DFT results

At the DFT-HSE06 level, Zn substituting for Ga in GaN (net spin moment: 1 μB for charge 0, 0 μB for charge -1) shows a transition level above valence band (0/-1) of 0.34 eV and a transition level below conduction band (0/-1) of 2.87 eV. Experiment gives GaN (P63mc) a defect level above the valence band of 1.02 eV (for Zn, acceptor, one of five Zn levels) and a defect level above the valence band of 0.65 eV (for Zn, acceptor, one of several Zn levels).
According to PBEsol ΔSCF on r²SCAN+rVV10 geometries, a C atom (bonded to H, 2 C and Ru, and to Ti of the surface; C-C 1.49 Å, C-Ru 2.23 Å, C-surface Ti 2.39 Å) of intact adsorbed RuCp2 on bare (001) surface of C54-TiSi2 (surface concentration Γ = 0.64 nm⁻²) (remark: its lab check passed, but had no case like this; the thin slab distorts; the surface is metastable, as it has a lower form; partly dissociated, with a bond stretched by over 18%) has a core-level C 1s binding energy (from the Fermi level, calibrated to one measured line) of 284.57 eV.
At the ωB97M-V//ωB97X-D3(BJ) level, gaseous RuMeCl3 (name: trichloro(methyl)ruthenium) (remark: not checked against measurements; a ground state's spin is unsure) shows a vertical ionization energy of 9.34 eV, an adiabatic ionization energy of 9.23 eV, a vertical electron affinity of 2.58 eV, an adiabatic electron affinity of 3.38 eV and an anion vertical detachment energy of 3.62 eV.
According to DFT (LDA), HfO2 in the monoclinic P21/c phase with Ce on 6.25% of cation sites, the dopants occupying adjacent cation planes in turn, planes perpendicular to the polar-phase b axis (Hf30Ce2O64 supercell, cell shape and volume relaxed to zero stress) (remark: not checked against measurements) has a mean optical permittivity of 5.15.
According to optB88-vdW//rev-vdW-DF2, the reaction SiH2I2* → SiH2I* + I* on Si-terminated PtSi(011) (axes b < a < c) precovered with 3.8 CH2CHCH2 per nm² (1.58 nm² of surface per periodic cell) (remark: not checked against measurements) has a reaction energy (each species adsorbed separately) of -1.03 eV.
At the DFT (LDA) level, an anatase TiO2 supercell of 8 formula units with 4 O replaced by F and 1 Ti vacancy (fully optimized lattice, most stable atomic arrangement found) (remark: the same calculation in r2SCAN+rVV10 missed its lab check; these methods wrongly put other TiO2 phases below rutile) shows an energy relative to the rutile phase of 19.8 meV per formula unit.
At the DFT-r2SCAN level, (Ga, La)-codoped w-AlN with Ga on 12.5% and La on 12.5% of cation sites (zero pressure, one Al36Ga6La6N48 SQS) (remark: the same calculation in r2SCAN+rVV10 missed its lab check) shows an optical permittivity perpendicular to c of 5.08 and an optical permittivity along c of 5.19.
According to rev-vdW-DF2, SiBr3CH3* on Si-terminated Mo3Si(110) (remark: an adsorbed state has a lower form, perhaps behind a barrier) has a zero-point energy change on adsorption of 0.01 eV, a net Bader charge on the adsorbate of 0.00 e, a work function change on adsorption (one adsorbate per 1.35 nm²) of -0.58 eV and a highest harmonic wavenumber of the adsorbate of 3034 cm-1.